Calculations on a complex of Al-site B and the H interstitial (B_Al–H_i) in wurtzite aluminum nitride (total magnetization (μB): 0 for q = +1, 1 for q = 0) with DD-r2SCAN (remark: one charge is never the lowest (negative U); such values missed their lab check) yield a vertical emission energy for recombination of a conduction band electron with the defect in charge state +1 of 0.90 eV, a vertical photoionisation energy for electron release from charge state 0 of 3.19 eV, a classical (Franck-Condon) emission energy for radiative hole capture at charge 0 of 3.46 eV and a Franck-Condon photoionization energy for hole release from charge +1 of 5.75 eV.
Calculations on an ordered monolayer of the thiol C2H6S (R-SH → RS* + H*, R = ethyl, H* on a surface anion) on bare (10-10)-oriented GaN surface (1-molecule cell, 3.04 molecules/nm²) with optB88-vdW on rev-vdW-DF2 geometries (remark: not checked against measurements) yield a ΔE_rxn per molecule (vs uncoated surface + gas, negative if favourable) of -2.96 eV.
With r2SCAN meta-GGA, we obtain for an O atom (bonded to 3 Ga; 2.46 Å from the defect) at an O vacancy holding one H (charge +1; as H on metal; the missing O was bonded to 3 Ga; nearest metals Ga at 1.8 Å, Ga at 2.1 Å, Ga at 2.4 Å, Ga at 3.2 Å and Ga at 3.5 Å) in Ga2O3 with an amorphous structure (remark: not checked against measurements; a learned potential made the glass; without the cell's charged background, about 0.2 eV higher per unit of positive charge; with the core hole its sign may differ) an initial-state oxygen 1s core-electron binding energy minus its mean value in the film without defects of 0.82 eV and a defect-induced initial-state shift in the O 1s binding energy of the same atom of 0.36 eV.
With LC-ωPBE-D3(BJ)/SMD//B3LYP-D4, we obtain for scission of the silicon–oxygen bond of Si(OH)3-OC(O)CH3, a cluster model of deposited SiO2, by OH⁻ in water (microsolvated by 3 extra waters, 1 mol/L etchant, associative route) (remark: this method missed its lab check) a ΔG‡ at 25 °C (maximum rise in G from the reactants or any prior minimum) of 51.1 kJ/mol and a log10(k_Eyring/s⁻¹) per bond at 25 °C with 1 mol/L etchant of 3.8.